Computed values

r²SCAN predicts that rhombohedral MoAl5 [R-3c] has a second-order elastic constant C11 of 237 GPa, a second-order elastic constant C12 of 59.3 GPa, a second-order elastic constant C13 of 76.5 GPa, a second-order elastic constant C33 of 299 GPa, a second-order elastic constant C44 of 111 GPa and a second-order elastic constant C14 of 4.6 GPa.
r²SCAN gives LaY6Al2 [C2/m] a second-order elastic constant C44 of 41.9 GPa, a second-order elastic constant C55 of 21.4 GPa, a second-order elastic constant C66 of 42.3 GPa, a second-order elastic constant C15 of -7.5 GPa, a second-order elastic constant C25 of 4.7 GPa and a second-order elastic constant C35 of 8.8 GPa.